DFT results

amorphous HfO$_2$ surface with an OH density of 6.7 nm⁻², HfCl4 adsorbed on a full inhibitor layer of 1,2,4-triazole (bound by triazole + OH* → C2H2N3* + H2O; 4.2 per nm²), less one molecule per cell,, 1.19 nm² supercell by optB88-vdW//r2SCAN+rVV10 (remark: not checked against measurements; one patch of a glass that a learned potential made; the adsorbed precursor has a lower state, perhaps behind a barrier) → energy of molecular adsorption, with negative values meaning bound -1.43 eV
bare Ru(0001), H2O adsorbed on a full inhibitor layer of pivalic acid (bound by tBuCOOH → C5H9O2* + ½ H2; 3.8 per nm²), 1.57 nm² cell by RPBE//r2SCAN+rVV10 (remark: r2SCAN+rVV10 missed its lab check on layers' densities and losses) → energy of molecular adsorption, with negative values meaning bound -0.20 eV
bare TiN(100), RuO4 adsorbed on a full inhibitor layer of 1-hexyne (bound by BuCCH → C6H9* + ½ H2; 5.6 per nm²), less one molecule per cell,, 1.78 nm² cell by optB88-vdW//r2SCAN+rVV10 (remark: not checked against measurements; its electronic state is in doubt; the adsorbed precursor is ionized, so this holds only at about one per cell) → energy of molecular adsorption, with negative values meaning bound -1.05 eV
bare tungsten(110), SiH3(NSi2H6) adsorbed on a full inhibitor layer of aniline (bound by aniline → C6H6N* + ½ H2; 2.7 per nm²), 1.48 nm² supercell by r2SCAN+rVV10 (remark: not checked against measurements; it binds more strongly between the inhibitors) → energy of molecular adsorption, with negative values meaning bound -0.65 eV
amorphous SiO2 with 4.1 OH per nm², dicarbonyl(methylcyclopentadienyl)(nitrosyl)molybdenum adsorbed on a full inhibitor layer of bis(dimethylamino)dimethylsilane (bound by SiMe2(NMe2)2 + H* → SiC4H12N* + C2H7N; 2.1 per nm²), less one molecule per cell,, 1.45 nm² cell by HSE06-D3(BJ)//r2SCAN+rVV10 (remark: not checked against measurements; one patch of a glass that a learned potential made; the reference layer relaxed to a lower form; the slab has a lower form) → energy of molecular adsorption, with negative values meaning bound -0.85 eV